Calculated properties

A N–vacancy defect pair ($\mathrm{N_{P}}$–$\mathrm{Va_{P}}$) in indium phosphide (InP) (charge +1) was studied in DFT (r2SCAN), where its Bader atomic charge at a single P site (distance to defect centre: 3.5 Å) equals -0.82 e, its Bader atomic charge at a single In site (distance to defect centre: 4.1 Å) equals 0.56 e, its Bader atomic charge at a single In site (distance to defect centre: 4.2 Å) equals 0.94 e, its Bader atomic charge at a single P site (distance to defect centre: 5.3 Å) equals -0.80 e, its mean Bader charge per atom for 4 P atoms lying 5.4 Å from the defect center equals -0.83 e and its Bader atomic charge at a single P site (distance to defect centre: 5.5 Å) equals -0.81 e.